formula & symmetry & case & method & d$_{NN}$(Re–As) at q = +2 [angstrom] & off-center distance of the Re dopant, charge state +2 [angstrom] & d$_{NN}$(Re–As) at q = +1 [angstrom] & off-center distance of the Re dopant, charge state +1 [angstrom] & d$_{NN}$(Re–As) at q = 0 [angstrom] & off-center distance of the Re dopant, charge state 0 [angstrom] \\
\hline
CuAu-ordered AlGaAs$_{2}$ & #115 & Re at the Ga position, ordered alloy & DD-RSH-CAM & 2.40 & 0.04 & 2.39 & 0.02 & 2.39 & 0.01 \\